Q: What does HSE give for CaFeNiSi₂ in I4̄m2, no. 119 (-3% biaxial strain in the (001) plane, other dimensions held)?
A: The calculated band-gap energy is 0.00 eV.

Task: estimate the GLLB-SC result for BaSn₂Te₃ in P3̄m1, no. 164 (P3m1 order with 33% unlike pairs).
Answer: average electron effective mass 0.28 m₀

Q: What does evGW0@PBEsol give for epsilon-Bi₂O₃ in Pccn, no. 56 (+2% uniaxial strain along [100])?
A: The strong-absorption edge at α = 10 × 10⁴ cm⁻¹ is 4.068 eV, the reflectivity at 589 nm is 15.76 %, the real refractive index (589 nm) is 2.317, the imaginary part of the refractive index at 589 nm is 0.000, the real refractive index (193 nm) is 2.398 and the imaginary part of the refractive index at 193 nm is 1.591.
Experiment gives unstrained Bi2O3 (cubic) a refractive index of 2.42 (at 589 nm).

Task: estimate the r²SCAN result for HgGeO3 in R-3c.
Answer: D_calc 9.936 g/cc, mean NN distance 1.994 Å, cell parameter a 5.315 Å, lattice parameter c 13.17 Å and ⟨d⟩ from the Hg site to its 3 NNs 2.243 Å